Simulation summary

- monoclinic HfO2, O–H defect pair (O_i–H_i), charge +1, on the O site with 3 Hf at 2.04 to 2.14 Å, atom: Hf with 8 O at 2.05 to 2.30 Å, 2.1 Å from the defect: HSE06 ΔSCF on r²SCAN geometries (remark: such values missed their lab check, which had only other elements; the frozen core may make Hf's shifts 10 to 20% too large) Hf 4f XPS chemical shift relative to the defect-free host 0.46 eV